{"compound": "BaYbCdP2", "space_group": "Cmc21", "method": "r2SCAN+rVV10", "density of states at the Fermi energy [per eV per atom]": 0.20}
{"compound": "Co4Sn5", "space_group": "P21/m", "method": "r²SCAN", "density of states at the Fermi energy [per eV per atom]": 0.31}
{"compound": "Ca2LaGaO", "space_group": "P4/mmm", "method": "r²SCAN", "density of states at the Fermi energy [per eV per atom]": 0.16}
{"compound": "TaCoRuIn", "space_group": "F-43m", "method": "r²SCAN", "density of states at the Fermi energy [per eV per atom]": 0.37}